Calculated properties

Calculations on Sr$_{\mathrm{Hf}}$-Sr$_{\mathrm{Hf}}$ in ordered Hf$_{0.5}$Zr$_{0.5}$O$_{2}$ (Pc, monoclinic) (polar orthorhombic phase, Hf and Zr in alternate (001) planes, charge -1, spin 1/2, about C1 symmetry, nucleus: Hf with 7 O at 2.03 to 2.22 Å, 2.11 Å from the atom with the most spin) with hybrid DFT (HSE06) (remark: this charge is never the stable one; the isotropic part lacks core polarization) yield a ¹⁷⁷Hf HFC principal value A$_{ii}$ (lowest in magnitude) of -23.2 MHz, a ¹⁷⁷Hf A-tensor eigenvalue of intermediate magnitude of -24.5 MHz and a principal component of A(¹⁷⁷Hf) with the largest absolute value of -26.2 MHz.
Calculations on Sr$_{\mathrm{Hf}}$-W$_{\mathrm{Hf}}$ in m-HfO$_{2}$ (charge -2, spin 1, about C1 symmetry, nucleus: Hf with 7 O at 1.95 to 2.35 Å, 3.43 Å from the atom with the most spin) with hybrid DFT (HSE06) (remark: hardly checked against measurements for such a metal; the isotropic part lacks core polarization) yield a ¹⁷⁷Hf HFC principal value A$_{ii}$ (lowest in magnitude) of 3.73 MHz, a ¹⁷⁷Hf A-tensor eigenvalue of intermediate magnitude of 4.33 MHz and a principal component of A(¹⁷⁷Hf) with the largest absolute value of 5.44 MHz.